C-for-Ge substitution at plane 2, site 5 (3 Ge + 1 Si coordination) in wide sample 9 of the a-Ti0.50(Si,Ge)0.50-on-Si0.5Ge0.5 contact; a tunnelling model on r2SCAN (VASP, relaxed); log10(contact resistivity in ohm-cm²): -8.76
Al for Si in the film (site 5, with 6 Ti and 2 Si as neighbours) at a contact of amorphous Ti0.62Si0.38 on Si, sample 1; a tunnelling model on HSE06 + SOC; log10(contact resistivity in ohm-cm²): -8.56
sample 1 of silicon contacted by amorphous Co0.50Si0.50 with the Si atom at site 2 of plane 1 (adjacent to 3 Co and 4 Si) replaced by B; a tunnelling model on HSE06 + SOC; log10(contact resistivity in ohm-cm²): -8.94
Si0.5Ge0.5 contacted by amorphous Ti0.33(Si,Ge)0.67 (sample 4) with Se in place of Ge at site 4 of plane 5 (neighboring atoms: 3 Ge, 1 Si); a tunnelling model on r2SCAN (VASP, relaxed); log10(contact resistivity in ohm-cm²): -9.36
S substituting for Si in plane 3 (site 2, 4 Si neighbors) at the a-Ti0.50Si0.50/Si interface, sample 21; a tunnelling model on HSE06 + SOC; log10(contact resistivity in ohm-cm²): -9.40
Ga-doped a-Ti0.62(Si,Ge)0.38/Si0.5Ge0.5 contact sample 3 (dopant on Si site 1, plane 2, coordination: 1 Ge + 3 Si); a tunnelling model on r2SCAN (VASP, relaxed); log10(contact resistivity in ohm-cm²): -9.15
a-Ti0.50Si0.50/Si contact sample #14 with Si-site P in the film (site #4, neighbors 5 × Ti, 3 × Si); a tunnelling model on r2SCAN (VASP, relaxed); log10(contact resistivity in ohm-cm²): -9.25
B for Si in plane 2 (site 1, with 4 Si as neighbours) at a contact of amorphous Ti0.50Si0.50 on Si, sample 14; a tunnelling model on r2SCAN (VASP, relaxed); log10(contact resistivity in ohm-cm²): -8.95
B substituting for Ge in the film of an amorphous Ti0.33(Si,Ge)0.67 contact on Si0.5Ge0.5 (site 1, 1 Ti and 4 Ge neighbors, sample 2); a tunnelling model on HSE06 + SOC; log10(contact resistivity in ohm-cm²): -9.13
Al-doped a-Ti0.33(Si,Ge)0.67/Si0.5Ge0.5 contact sample 3 (dopant on Si site 1, plane 5, coordination: 2 Ge + 2 Si); a tunnelling model on r2SCAN (VASP, relaxed); log10(contact resistivity in ohm-cm²): -9.44
As for Si in plane 4 (site 1, with 2 Ge and 2 Si as neighbours) at a contact of amorphous Ti0.50(Si,Ge)0.50 on Si0.5Ge0.5, wide sample 1; a tunnelling model on r2SCAN (VASP, relaxed); log10(contact resistivity in ohm-cm²): -9.25
Al substituting for Si in plane 4 (site 1, 4 Si neighbors) at the a-Co0.50Si0.50/Si interface, sample 1; a tunnelling model on HSE06 + SOC; log10(contact resistivity in ohm-cm²): -9.34